Computed values

| formula | symmetry | theory | remark | result |
|---|---|---|---|---|
| Mn2FeCoO4 | I-4 | r2SCAN | not the ground state | calculated band gap 0.00 eV |
| Al5N3O3 | Pmm2 | HSE06 | - | calculated smallest direct gap 5.184 eV |